Calculated properties

iridium self-diffusion along the Σ9 (114) symmetric grain boundary ([1-10] tilt axis) in fcc iridium
functional: r²SCAN
remark: this method missed its lab check
migration barrier of the Ir vacancy (along [1-10]): 1.04 eV
migration barrier of the Ir vacancy (along [22-1]): 1.96 eV
migration barrier of the Ir self-interstitial (along [1-10]): 0.57 eV
migration barrier of the Ir self-interstitial (along [22-1]): 3.19 eV